{"formula": "reaction CH₂CHCH₂* + O* → CH₂CHCH* + OH* on the Ir(111) surface", "xc": "r2SCAN+rVV10//rev-vdW-DF2", "remark": "the same calculation in rev-vdW-DF2 missed its lab check; a lower path, on which other bonds change too, may exist", "activation barrier with respect to the separately adsorbed reactants [eV]": 1.49}
{"formula": "reaction C₂H₂* + O* → CHC* + OH* on the Ru(101̄5) surface", "xc": "rev-vdW-DF2", "remark": "this method missed its lab check", "activation barrier with respect to the separately adsorbed reactants [eV]": 1.55}
{"formula": "elementary step Al(C₂H₅)₃I* + TiI₃* → Al(C₂H₅)₂I* + Ti(C₂H₅)I₃* on the Al-terminated (110) surface of γ-TiAl", "xc": "optB88-vdW//rev-vdW-DF2", "remark": "the same calculation in rev-vdW-DF2 missed its lab check; the program warned about an electronic state; only an estimate, as no saddle converged", "activation barrier with respect to the separately adsorbed reactants [eV]": 0.35}
{"formula": "reaction CuCl* + BH2* → Cu* + BH2Cl* on Cu(111)", "xc": "RPBE//rev-vdW-DF2", "remark": "the saddle is only one stage's, and another may be higher; DFT didn't follow the whole path", "activation barrier with respect to the separately adsorbed reactants [eV]": 0.14}
{"formula": "reaction CCHCHCHCC* + O* → CCCHCHCC* + OH* on the Mo(321) surface", "xc": "optB88-vdW//rev-vdW-DF2", "remark": "the same calculation in rev-vdW-DF2 missed its lab check", "activation barrier with respect to the separately adsorbed reactants [eV]": 1.71}
{"formula": "the reaction CH3C* + O* → CH2C* + OH* on Co(0001)", "xc": "r2SCAN+rVV10//rev-vdW-DF2", "remark": "the same calculation in rev-vdW-DF2 missed its lab check", "activation barrier with respect to the separately adsorbed reactants [eV]": 1.17}
{"formula": "reaction Rh(acac)(CO)2* + O* → Rh(CH3C(O)CHC(CH2)O)(CO)2* + OH* on Rh(111)", "case": "acac: acetylacetonate", "xc": "r2SCAN+rVV10//rev-vdW-DF2", "remark": "the same calculation in rev-vdW-DF2 missed its lab check; the barrier may be too low, as DFT didn't follow the whole path; the slab's lower magnetic state isn't used", "activation barrier with respect to the separately adsorbed reactants [eV]": 0.97}
{"formula": "*H₂O + *Cl → *HCl + *OH on the mixed Al/Ni-terminated NiAl(110) surface", "xc": "optB88-vdW//rev-vdW-DF2", "remark": "the same calculation in rev-vdW-DF2 missed its lab check; a lower minimum lies just before the saddle", "activation barrier with respect to the separately adsorbed reactants [eV]": 0.72}
{"formula": "*TiNCl₂ + *H → *TiNCl + *HCl on the mixed N/Ti-terminated TiN(100) surface", "xc": "optB88-vdW//rev-vdW-DF2", "remark": "the same calculation in rev-vdW-DF2 missed its lab check; freeing the products takes more than this barrier; only an estimate, as no saddle converged; a reactant or product has no intact minimum", "activation barrier with respect to the separately adsorbed reactants [eV]": 2.49}
{"formula": "elementary step Al(C₂H₅)₃Cl* + ScCl₂* → Al(C₂H₅)₂Cl* + Sc(C₂H₅)Cl₂* on Al/Sc-terminated Al₃Sc(111)", "xc": "r2SCAN+rVV10//rev-vdW-DF2", "remark": "the same calculation in rev-vdW-DF2 missed its lab check; the saddle is only one stage's, and another may be higher; DFT didn't follow the whole path", "activation barrier with respect to the separately adsorbed reactants [eV]": 0.25}
{"formula": "reaction of adsorbed Si₃H₈ with adsorbed Cl to give adsorbed SiH₃SiH₂SiH₂ and HCl on silicon-terminated PtSi(011) (lattice constants b < a < c)", "xc": "RPBE//rev-vdW-DF2", "activation barrier with respect to the separately adsorbed reactants [eV]": 1.52}
{"formula": "the reaction Ti(CH3CH(CH3)O)* + H* → Ti* + CH3CH(CH3)OH* on Si-terminated C49-TiSi2(021) (axes a < c < b)", "xc": "rev-vdW-DF2", "remark": "this method missed its lab check; only an estimate, as no saddle converged", "activation barrier with respect to the separately adsorbed reactants [eV]": 2.21}
{"formula": "reaction NH* + O* → OH* + N* on Ni/Si-terminated NiSi(010) (axes b < a < c)", "xc": "RPBE//rev-vdW-DF2", "activation barrier with respect to the separately adsorbed reactants [eV]": 1.65}
{"formula": "reaction WBr₅* + H* → WBr₄* + HBr* on Si-terminated tetragonal WSi₂(112)", "xc": "rev-vdW-DF2", "remark": "this method missed its lab check", "activation barrier with respect to the separately adsorbed reactants [eV]": 1.86}
{"formula": "surface reaction NbBr₅* + SiH₃* ⟶ NbBr₄* + SiH₃Br* on the Si-terminated NbSi₂(101̄2) slab", "xc": "rev-vdW-DF2", "remark": "this method missed its lab check; the surface itself rearranges; the barrier may be too low, as DFT didn't follow the whole path", "activation barrier with respect to the separately adsorbed reactants [eV]": 1.04}
{"formula": "surface reaction Mo(NH₂)Br(ads) + H(ads) → Mo(NH₂)(ads) + HBr(ads) on Mo/N-terminated β-Mo₂N(001)", "xc": "rev-vdW-DF2", "remark": "this method missed its lab check; the program warned about an electronic state; the saddle is only one stage's, and another may be higher; DFT didn't follow the whole path", "activation barrier with respect to the separately adsorbed reactants [eV]": 2.66}
{"formula": "reaction IrCp(CO)2* + H* → Ir(CO)2* + CpH* on Si-terminated IrSi(011) (axes b < a < c)", "xc": "RPBE//rev-vdW-DF2", "remark": "the saddle is only one stage's, and another may be higher; DFT didn't follow the whole path; an earlier saddle may be higher", "activation barrier with respect to the separately adsorbed reactants [eV]": 0.98}
{"formula": "surface reaction Al(CH₃)₂ClI* + TaI₄* ⟶ Ta(CH₃)I₄* + Al(CH₃)ClI* on the Al-terminated Al₃Ta(110) slab", "xc": "rev-vdW-DF2", "remark": "this method missed its lab check; only an estimate, as no saddle converged", "activation barrier with respect to the separately adsorbed reactants [eV]": 1.84}
{"formula": "reaction W(CH₃)₂* + O* → W(CH₂)(CH₃)* + OH* on the W(110) surface", "xc": "r2SCAN+rVV10//rev-vdW-DF2", "remark": "the same calculation in rev-vdW-DF2 missed its lab check", "activation barrier with respect to the separately adsorbed reactants [eV]": 1.46}